DFT results

Crystal  Case  Theory  Remark  Result
interstitial C at the Σ9 (221)[1-10] symmetric tilt grain boundary in CsCl-type NiAl  most stable interstitial site, one solute atom per 0.74 nm²  r2SCAN  not checked against measurements  ΔE_seg (bulk interstitial reference in NiAl, negative = segregation favored) -1.14 eV
interstitial C at the NiAl(110)/Ru(0001) coincidence interface  most stable interstitial site, one solute atom per 0.93 nm², matched at 8:15 surface cells, rotated by 30°, Ru strained by -0.2% and -2.2%  r2SCAN  not checked against measurements; an idealized interface, with no sites tried inside the Ru  ΔE_seg (bulk interstitial reference in NiAl, negative = segregation favored) -2.37 eV
interstitial C at the coincidence interface of NiAl(110) with bcc Ta(110)  one solute atom per 0.70 nm², matched at 2:3 surface cells, rotated by 0°, Ta strained by 0.1% and 0.1%  r2SCAN  not checked against measurements; an idealized interface, with no sites tried inside the Ta  energy of the solute at its most stable segregation site minus that at an interstitial site in bulk NiAl -3.68 eV
interstitial B at the NiAl(110)/Ta-terminated WC-type TaN(0001) interface  one solute atom per 1.51 nm², matched at 13:20 surface cells, rotated by 16.1°, TaN strained by 1.5% and -0.6%  PBEsol  not checked against measurements; an idealized interface, with no sites tried inside the TaN  energy of the solute at its most stable segregation site minus that at an interstitial site in bulk NiAl -3.28 eV
interstitial C segregated to the NiAl(110)/α-quartz SiO₂(0001) interface with O termination of the SiO₂  one solute atom per 1.74 nm², matched at 15:8 surface cells, rotated by 30°, SiO2 strained by 2.9% and 0.8%  PBEsol  not checked against measurements; an idealized interface, with no sites tried inside the SiO2; the partner has distorted  energy of the solute at its most stable segregation site minus that at an interstitial site in bulk NiAl -2.18 eV
interstitial N at the metastable form of the coincidence interface of NiAl(110) with N-terminated wurtzite AlN(000-1)  most stable interstitial site, one solute atom per 0.93 nm², matched at 8:11 surface cells, rotated by 12.4°, AlN strained by 3.7% and -2.7%  r2SCAN  not checked against measurements; an idealized interface, with no sites tried inside the AlN; the clean interface may be only metastable  ΔE_seg (bulk interstitial reference in NiAl, negative = segregation favored) -1.72 eV
interstitial O at the NiAl(110)/Si-terminated 3C-SiC(111) interface  one solute atom per 1.16 nm², matched at 10:14 surface cells, rotated by 10.9°, SiC strained by 1.4% and -0.6%  RPBE  not checked against measurements; an idealized interface, with no sites tried inside the SiC  energy of the solute at its most stable segregation site minus that at an interstitial site in bulk NiAl -2.97 eV
interstitial H at the coincidence interface of NiAl(110) with two sheets of graphene  most stable interstitial site, one solute atom per 1.04 nm², matched at 9:20 surface cells, rotated by 30°, graphene strained by 0.8% and -1.2%  r²SCAN+rVV10  not checked against measurements; an idealized interface, with no sites tried inside the graphene  ΔE_seg (bulk interstitial reference in NiAl, negative = segregation favored) -1.21 eV